DFT results

Crystal	Case	Theory	Remark	Result
clean (110) surface of tungsten	reaction Hf(NMe2)4 → C8H23HfN4* + H* (by C-H scission; Hf(NMe2)4 = tetrakis(dimethylamido)hafnium) at a full inhibitor layer of acetone (bound by acetone → C3H5O* + ½ H2; 4.7 per nm²), less one molecule per cell,, 1.48 nm² supercell	r²SCAN+rVV10	not checked against measurements	transition-state energy relative to the separated reactants -0.16 eV; ΔE‡ (from the adsorbed state) 0.79 eV; ETS(inhibited) − ETS(uninhibited), each at its best site 3.46 eV; ΔEr for forming the adsorbed products from the non-interacting reactants -0.79 eV
a-SiO2 with a surface OH coverage of 4.1 per nm²	reaction [C2H3O2]* + Mo(PhEt)2 → [C2H3O2]Mo(PhEt)* + PhEt (Mo(PhEt)2 = bis(ethylbenzene)molybdenum) at a full inhibitor layer of acetic acid (bound by AcOH + OH* → C2H3O2* + H2O; 3.4 per nm²), less one molecule per cell,, in-plane cell area 1.45 nm², pressure of the gas 10 Pa	transition-state theory on optB88-vdW//r²SCAN+rVV10	not checked against measurements; from a constrained structure, not a true saddle; one patch of a glass that a learned potential made; the constraint may raise the top; the products lie above the transition state; the slab has a lower form; with estimated vibrations	log10 of the reactive uptake coefficient at 250 °C -12.8